{"formula": "BaCu2O3", "sg": "Cmmm", "case": "at 300 K", "xc": "r2SCAN", "a-axis lattice thermal conductivity [W/(m·K)]": 8.9, "κ_lat (b axis) [W/(m·K)]": 7.4, "lattice thermal conductivity along [001] [W/(m·K)]": 3.5}
{"formula": "Sr4Hf3SnO12", "sg": "P-1", "case": "at 600 K", "xc": "r2SCAN", "a-axis lattice thermal conductivity [W/(m·K)]": 2.5, "κ_lat (b axis) [W/(m·K)]": 2.4, "lattice thermal conductivity along [001] [W/(m·K)]": 2.4}
{"formula": "indium(III) chloride (InCl3)", "sg": "C2/m", "case": "at T = 600 K", "xc": "r2SCAN+rVV10", "a-axis lattice thermal conductivity [W/(m·K)]": 1.5}
{"formula": "Li6CuB4O10", "sg": "P-1", "case": "at 600 K", "xc": "r2SCAN", "κL [W/(m·K)]": 2.2, "kL (no isotope scattering) [W/(m·K)]": 2.2, "lattice thermal conductivity κL for 100 nm grains [W/(m·K)]": 2.1, "lattice thermal diffusivity αL [mm²/s]": 0.60, "isochoric heat capacity per unit volume [MJ/(m³ K)]": 3.70, "heat-capacity-weighted anharmonic phonon linewidth as a percentage of frequency": 7.8}
{"formula": "AlCmO3", "sg": "R-3c", "case": "at T = 300 K", "xc": "r2SCAN", "κL [W/(m·K)]": 6.9, "kL (no isotope scattering) [W/(m·K)]": 6.9, "lattice thermal conductivity κL for 100 nm grains [W/(m·K)]": 5.5, "lattice thermal diffusivity αL [mm²/s]": 2.4, "isochoric heat capacity per unit volume [MJ/(m³ K)]": 2.93, "heat-capacity-weighted anharmonic phonon linewidth as a percentage of frequency": 2.3}
{"formula": "K2PdH4 (potassium palladium hydride)", "sg": "I4/mmm", "case": "at T = 300 K", "xc": "r2SCAN", "a-axis lattice thermal conductivity [W/(m·K)]": 3.2, "κ_lat (b axis) [W/(m·K)]": 3.2, "lattice thermal conductivity along [001] [W/(m·K)]": 2.9}
{"formula": "orthorhombic dysprosium manganite", "case": "at T = 600 K", "xc": "r2SCAN+U", "a-axis lattice thermal conductivity [W/(m·K)]": 2.7, "κ_lat (b axis) [W/(m·K)]": 3.5, "lattice thermal conductivity along [001] [W/(m·K)]": 2.9}
{"formula": "Hg2As3Br", "sg": "C2/c", "case": "at 300 K", "xc": "r2SCAN+rVV10", "κL [W/(m·K)]": 1.0, "kL (no isotope scattering) [W/(m·K)]": 1.0, "lattice thermal conductivity κL for 100 nm grains [W/(m·K)]": 0.79, "lattice thermal diffusivity αL [mm²/s]": 0.65, "isochoric heat capacity per unit volume [MJ/(m³ K)]": 1.56, "heat-capacity-weighted anharmonic phonon linewidth as a percentage of frequency": 2.6}